* amorphous-phase HfSiO$_{4}$, reaction Si-O + HCl → Si-Cl + H-O of one molecule with one Si-O bond, encounter complex before reaction at one typical 1.62 Å bond, first shell of attacked Si: 4 O, of departing O: 2 Si, angle at O 138°: r2SCAN+rVV10 (remark: a learned potential made the glass; other bonds change too) r(Si_attacked–O_leaving) 1.66 angstrom, internuclear distance r between the attacked silicon and the chlorine of the attacking molecule 3.43 angstrom, internuclear distance r from the transferred H to the Cl of the attacking molecule 1.34 angstrom, r(leaving O···transferred H) 1.53 angstrom
* amorphous-phase Al$_{2}$SiO$_{5}$, reaction Si-O + HCl → Si-Cl + H-O of one molecule with one Si-O bond, in the final state of the reaction at Si in 4-fold O coordination, cleaving a typical 1.61 Å bond to O that linked 2 Si at an angle of 144°: r2SCAN+rVV10 (remark: a learned potential made the glass; other bonds change too) r(Si_attacked–O_leaving) 3.41 angstrom, internuclear distance r between the attacked silicon and the chlorine of the attacking molecule 2.06 angstrom, internuclear distance r from the transferred H to the Cl of the attacking molecule 2.14 angstrom, r(leaving O···transferred H) 0.98 angstrom